DFT results

## α-cristobalite SiO2(101) with 4.9 single silanols per nm², band of the antisymmetric C-H stretch of CH2 bonded to two C (one mode per cell) at the reacting site after the step O-H* + Ru(EtCp)(dmpd) → O-Ru(EtCp)* + Hdmpd (dmpd = 2,4-dimethylpentadienyl), 1.6 nm² cell
r2SCAN+rVV10 results
remark: such values missed their lab check in r2SCAN+rVV10; the product may have lower forms
harmonic vibrational frequency: 3028 cm^-1
anharmonic wavenumber estimated from a Morse potential: 2895 cm^-1
harmonic wavenumber after deuteration (H → D): 2240 cm^-1

## otherwise H-terminated Si(001)-2×1, band of the Si-B stretch of BH2 bonded to Ge and Si (mixed with the skeletal bend at Ge bonded to B and two Si; motion of the slab's own bonds; one mode per cell) at the reacting site after the step BH3(g) → BH2* + H* (at the two atoms of one dimer (bare Si and bare Ge)), 2.4 nm² per periodic cell
rev-vdW-DF2 results
remark: the product may have lower forms
harmonic vibrational frequency: 473 cm^-1